PW6B95-D3(BJ) on a saddle from the learned potential OrbMol-v2 predicts that the gas-phase ligand exchange Ru(Me-amd)2(CO)2 + AlH3 → RuH(Me-amd)(CO)2 + AlH2(Me-amd) (Me-amd: N,N'-dimethylacetamidinate) (remark: not checked against measurements; DFT didn't confirm this saddle) has a TS electronic energy relative to the isolated reactants (singlet surface, step 2 of 2) of -214.1 kJ/mol.
PBE0-D3(BJ) on a saddle from the learned potential OrbMol-v2 gives the ligand-exchange pathway from MoOF4 + BH3 to MoH(O)F3 + BH2F in the gas phase (remark: not checked against measurements; DFT didn't confirm this saddle) a TS electronic energy relative to the isolated reactants (singlet surface, step 2 of 2) of -53.4 kJ/mol.
ωB97M-V on a saddle from the learned potential OrbMol-v2 gives the gas-phase silylation reaction TaI5 + Si2H6 → Ta(SiH3)I4 + SiH3I (remark: not checked against measurements; DFT didn't confirm this saddle) an Eel(TS) − ΣE_el(isolated reactants) for the singlet path of 116.4 kJ/mol.
r²SCAN-D4 on a saddle from the learned potential OrbMol-v2 gives the homogeneous gas reaction TiF4 + SiF2 → Ti(SiF3)F3 (bond insertion) (remark: not checked against measurements; DFT didn't confirm this saddle) an Eel(TS) − ΣE_el(isolated reactants) for the singlet path of -4.9 kJ/mol.
ωB97M-V on a saddle from the learned potential OrbMol-v2 gives the gas-phase abstraction reaction of Cl atoms with AlH(CH3)2 to give Al(CH3)2 and HCl (remark: not checked against measurements; DFT didn't confirm this saddle) a relative electronic energy of the doublet TS (separated reactants = 0) of -82.0 kJ/mol.
r²SCAN-D4 on a saddle from the learned potential OrbMol-v2 gives the homogeneous gas reaction in which PtCl2(CO)2 oxidatively adds CH3CH2I to afford Pt(C2H5)Cl2I(CO)2 (remark: not checked against measurements; DFT didn't confirm this saddle; backside and radical paths weren't searched) an Eel(TS) − ΣE_el(isolated reactants) for the singlet path of 202.9 kJ/mol.
PBE0-D3(BJ) on a saddle from the learned potential OrbMol-v2 gives the gas-phase protolysis ScCp3 + HCl → ScCp2Cl + CpH (remark: not checked against measurements; DFT didn't confirm this saddle) an Eel(TS) − ΣE_el(isolated reactants) for the singlet path of -3.1 kJ/mol.
r²SCAN-D4 on a saddle from the learned potential OrbMol-v2 predicts that the ligand-exchange pathway from MoOCl4 + BH3 to MoH(O)Cl3 + BH2Cl in the gas phase (remark: not checked against measurements; DFT didn't confirm this saddle) has a TS electronic energy relative to the isolated reactants (singlet surface, step 2 of 2) of -57.2 kJ/mol.
PW6B95-D3(BJ) on a saddle from the learned potential OrbMol-v2 gives the homogeneous gas reaction in which RhCl(PF3) oxidatively adds SiH4 to afford RhH(SiH3)Cl(PF3) (remark: not checked against measurements; DFT didn't confirm this saddle) a TS electronic energy relative to the isolated reactants (singlet surface, step 2 of 2) of -71.2 kJ/mol.
PBE0-D3(BJ) on a saddle from the learned potential OrbMol-v2 gives the gas-phase conversion of TiBr4 to Ti(HCOO)Br3 via protonolysis by HCOOH with release of HBr (remark: not checked against measurements; DFT didn't confirm this saddle) an Eel(TS) − ΣE_el(isolated reactants) for the singlet path of 22.2 kJ/mol.
r²SCAN-D4 on a saddle from the learned potential OrbMol-v2 gives the gas-phase protolysis IrF6 + HCl → IrClF5 + HF (remark: not checked against measurements; DFT didn't confirm this saddle; strong spin-orbit coupling is left out) a transition-state electronic energy relative to the separated reactants (quartet path, step 1 of 2) of 2.9 kJ/mol.
r²SCAN-D4 on a saddle from the learned potential OrbMol-v2 gives the gas-phase conversion of Hf(CH3O)4 to Hf(CH3O)3Cl via protonolysis by HCl with release of CH3OH (remark: not checked against measurements; DFT didn't confirm this saddle) an Eel(TS) − ΣE_el(isolated reactants) for the singlet path of -36.8 kJ/mol.
r²SCAN-D4 on a saddle from the learned potential OrbMol-v2 gives the ligand-exchange pathway from SiHCl3 + Zn(C2H5)2 to SiCl3CH2CH3 + ZnH(C2H5) in the gas phase (remark: not checked against measurements; DFT didn't confirm this saddle) an Eel(TS) − ΣE_el(isolated reactants) for the singlet path of 242.8 kJ/mol.
PBE0-D3(BJ) on a saddle from the learned potential OrbMol-v2 predicts that the gas-phase silylation reaction TaBr5 + Si2H6 → Ta(SiH3)Br4 + SiH3Br (remark: not checked against measurements; DFT didn't confirm this saddle) has an Eel(TS) − ΣE_el(isolated reactants) for the singlet path of 106.2 kJ/mol.
r²SCAN-D4 on a saddle from the learned potential OrbMol-v2 gives the homogeneous gas reaction in which IrCl(CO)2 oxidatively adds Si2H6 to afford Ir(SiH3)2Cl(CO)2 (remark: not checked against measurements; DFT didn't confirm this saddle) an Eel(TS) − ΣE_el(isolated reactants) for the singlet path of -75.3 kJ/mol.
ωB97M-V on a saddle from the learned potential OrbMol-v2 gives the gas-phase ligand exchange MoO2Br2 + Al(N(CH3)2)3 → MoO2(N(CH3)2)Br + Al(N(CH3)2)2Br (remark: not checked against measurements; DFT didn't confirm this saddle) a TS electronic energy relative to the isolated reactants (singlet surface, step 2 of 2) of -109.8 kJ/mol.